Simulation summary

* CsVN2 (space group Fd-3m, no. 227), +0.5% [110] uniaxial strain: r2SCAN cell volume per atom 18.1 A^3/atom
* CoNi2Sn3 (space group P-3m1, no. 164): PET-OMat-S (machine-learned potential) cell volume per atom 16.0 A^3/atom
* Nb3MoRu2 (space group P4/mmm), +0.75% uniaxial strain along [001]: revTPSS calculated E_g 0.00 eV
* Co4AgAl5 (space group P4/mmm, no. 123): PET-OMat-S (machine-learned potential) cell volume per atom 12.6 A^3/atom
* MgLaCu (space group C2/m, no. 12), P = 2 GPa: PBEsol cell volume per atom 22.7 A^3/atom
* KSmO2 (space group R-3m), +2.25% uniaxial strain along [11-20], other dimensions held: CHGNet 0.3.0 (machine-learned potential) E_strained − E_unstrained 4.456 meV per atom, uniaxial tensile stress (negative in compression) 3.486 GPa
* RbPbBi (space group P63mc), +3% biaxial strain in the (11-20) plane: evGW0@r2SCAN calculated direct gap E_g,dir 0.535 eV
* MgCu2SnTe4 (space group I-42m, no. 121): r2SCAN (remark: doubtful) electron effective mass m* 0.07 m₀
* Li4CoSn2S7 (space group C2, no. 5): ωB97X calculated E_g 7.76 eV
* La2InO2 (space group I4/mmm, no. 139): MACE-MPA-0 (machine-learned potential) formation energy per atom -2.59 eV per atom
* Sc2OS2 (space group P4/nmm, no. 129), (001) plane strained biaxially by +3.6%: r2SCAN cell volume per atom 18.1 A^3/atom
* Li4Sc2Al2Se3S5 (space group P1, no. 1): r2SCAN (remark: doubtful: it includes the strain energy of another functional's geometry) formation energy per atom -1.58 eV per atom